Calculated properties

When substitutional Pd (Pd$_{Si}$) in Si (charge -1, spin 1/2, about C1 symmetry, nucleus: Si with 4 Si at 2.35 to 2.36 Å, 5.97 Å from the atom with the most spin) is calculated with DD-PBE0 on HSE06 geometries (remark: not the lowest state that a search found; the ground state is unsure; the isotropic part lacks core polarization), the isotropic part of the ²⁹Si hyperfine tensor is -33.1 MHz and the ²⁹Si anisotropic hyperfine parameter b (with A∥ = a + 2b) is -4.20 MHz. When P on Si's site next to a vacancy of C in 4H-SiC [P63mc] (4H polytype, charge 0, spin 1/2, on the quasi-cubic site of C and the quasi-cubic site of Si, about Cs symmetry, nucleus: Si with 4 C at 1.88 to 1.89 Å, 3.06 Å from the atom with the most spin, mean of 2 alike) is calculated with r²SCAN on HSE06 geometries (remark: the isotropic part lacks core polarization), the isotropic part of the ²⁹Si hyperfine tensor is -31.9 MHz and the ²⁹Si anisotropic hyperfine parameter b (with A∥ = a + 2b) is -2.33 MHz.